vdW-DF gives B2NP [P-6m2] (at 1.5 GPa) a harmonic average of the effective mass of holes over crystal directions of 0.155 m₀.

PBEsol gives a nanosheet of TiPt2S2Se4 (+2% uniaxial strain along a shortest lattice vector, other dimensions held) a harmonic average of the effective mass of holes over crystal directions of 0.416 m₀, a total energy per atom referenced to zero strain of 3.242 meV per atom and a uniaxial membrane stress (negative in compression) of 1.509 N/m.

vdW-DF-cx predicts that WMoO6 [P4/n] (-2.25% uniaxial strain along [100]) has a harmonic average of the effective mass of holes over crystal directions of 0.835 m₀, a total energy per atom referenced to zero strain of 3.752 meV per atom and a uniaxial stress (tension positive) of -4.066 GPa.

PBE predicts that Ba3HfSn2O9 [P4/mmm] (remark: doubtful) has a harmonic average of the effective mass of holes over crystal directions of 1.852 m₀.

AM05 gives ordered Sc0.5Al0.25Ga0.25N [P-1] (P-1 order with 80% unlike pairs) a harmonic average of the effective mass of holes over crystal directions of 0.401 m₀ and an energy difference ΔE with respect to the Cm ordered configuration of 3.264 meV per atom.

optB88-vdW predicts that ordered Hf0.5Ti0.5S2 [P-3m1] has a harmonic average of the effective mass of holes over crystal directions of 0.645 m₀.

r2SCAN gives ordered MgGe0.5Si0.5O3 [R3] a harmonic average of the effective mass of holes over crystal directions of 2.268 m₀.

r2SCAN gives cubic CaTiO3 [Pm-3m] (remark: doubtful) a harmonic average of the effective mass of holes over crystal directions of 1.166 m₀.

PW91 gives InGaAlP3 [Imm2] a harmonic average of the effective mass of holes over crystal directions of 0.240 m₀.

PBEsol gives ordered CaZr0.5Ti0.5O3 [P4/mmm] (on the lattice of Pb2ZrTiO6) (remark: doubtful) a harmonic average of the effective mass of holes over crystal directions of 1.292 m₀.

PBE gives Pb2HfSnO6 [Fm-3m] (at 4.5 GPa) (remark: doubtful) a harmonic average of the effective mass of holes over crystal directions of 0.806 m₀.

revPBE gives Al3SbAs2 [Imm2] (remark: doubtful) a harmonic average of the effective mass of holes over crystal directions of 0.201 m₀.

LAK gives BaPbZr2O6 [Pmm2] (remark: doubtful) a harmonic average of the effective mass of holes over crystal directions of 1.742 m₀.

PBE gives Y4AsO4Cl [P2/m] (+0.5% uniaxial strain along [010]) (remark: doubtful) a harmonic average of the effective mass of holes over crystal directions of 0.724 m₀.

TPSS predicts that cubic strontium titanate (at 4 GPa) (remark: doubtful) has a harmonic average of the effective mass of holes over crystal directions of 1.116 m₀.

PBEsol predicts that K2Zn6O7 [P42/mnm] (remark: doubtful) has a harmonic average of the effective mass of holes over crystal directions of 1.073 m₀.

PBE gives ordered Sn0.75Si0.25O2 [R-3] (remark: doubtful: the k-points may have missed a band edge, or a crossing of bands) a harmonic average of the effective mass of holes over crystal directions of 3.273 m₀.

PBEsol gives rhombohedral lithium niobate [R3c] (-1% uniaxial strain along [11-20]) a harmonic average of the effective mass of holes over crystal directions of 1.828 m₀, a total energy per atom referenced to zero strain of 0.597 meV per atom and a uniaxial stress (tension positive) of -1.686 GPa.

PBEsol+D3(BJ) gives a nanosheet of ordered InTe0.25Se0.25S0.5 a harmonic average of the effective mass of holes over crystal directions of 0.270 m₀.

PBE+D3(BJ) predicts that beta-tridymite SiO2 [P63/mmc] (-1% biaxial strain in the (11-20) plane) (remark: doubtful) has a harmonic average of the effective mass of holes over crystal directions of 1.440 m₀.

r2SCAN predicts that a nanosheet of Sb2STe2 (+2.4% biaxial strain in its plane) (remark: doubtful) has a harmonic average of the effective mass of holes over crystal directions of 0.852 m₀.

PBE gives ordered PbZr0.5Ti0.5O3 [Amm2] a harmonic average of the effective mass of holes over crystal directions of 0.608 m₀.

PBE gives LuF3 (lutetium fluoride) [P-3m1] (+2.4% biaxial strain in the (0001) plane) a harmonic average of the effective mass of holes over crystal directions of 2.485 m₀, a total energy per atom referenced to zero strain of 8.799 meV per atom and a mean in-plane stress σ_∥ (positive = tensile) of 4.690 GPa.

LDA gives MgS [P63mc] (-2.25% biaxial strain in the (11-20) plane, other dimensions held) a harmonic average of the effective mass of holes over crystal directions of 0.671 m₀, a total energy per atom referenced to zero strain of 9.662 meV per atom and a mean in-plane stress σ_∥ (positive = tensile) of -3.116 GPa.

SCAN predicts that Ga2AlSbAs2 [Cm] (+2% biaxial strain in the (001) plane, other dimensions held) has a harmonic average of the effective mass of holes over crystal directions of 0.092 m₀.

PBE predicts that Cs2SnI6 [Fm-3m] (remark: doubtful: the gap is so narrow that the bands may be inverted) has a harmonic average of the effective mass of holes over crystal directions of 0.907 m₀.

PBE+D3 gives ordered In0.25Ga0.75Se [P3m1] a harmonic average of the effective mass of holes over crystal directions of 0.165 m₀.

r2SCAN gives Ge2ZrTiO8 [P2] (+0.75% biaxial strain in the (001) plane) (remark: doubtful) a harmonic average of the effective mass of holes over crystal directions of 2.852 m₀.

r2SCAN gives tetragonal BaTiO3 [P4mm] (+1.2% biaxial strain in the (110) plane) (remark: doubtful) a harmonic average of the effective mass of holes over crystal directions of 1.263 m₀.

WC gives Ag3CuS2 [Ibam] a harmonic average of the effective mass of holes over crystal directions of 1.007 m₀.

PBEsol gives MgPbSSe [R3m] a harmonic average of the effective mass of holes over crystal directions of 0.284 m₀, a G_H of 33.78 GPa, an E_VRH of 85.71 GPa, an elastic stiffness coefficient c11 of 100.2 GPa and an elastic stiffness coefficient c12 of 37.64 GPa.

LDA predicts that Y2O3 [P21/m] (+1.5% biaxial strain in the (010) plane, other dimensions held) has a harmonic average of the effective mass of holes over crystal directions of 1.178 m₀, a total energy per atom referenced to zero strain of 7.507 meV per atom and a mean in-plane stress σ_∥ (positive = tensile) of 5.925 GPa.